Simulation summary

a-Al₂O₃–Sn₃Sc interface | r2SCAN with HSE06 band edges (remark: a learned potential made the glass; doubtful) | EF − Ev at the interface: 4.50 eV
palmierite-type Ba₃P₂O₈ (0001)/tetragonal BaTiO₃ (100) interface | r2SCAN+rVV10 | work of separation (WoS): 0.723 J/m^2 | closest atomic contact across the interface: 2.09 Å | interface dipole barrier: -2.94 eV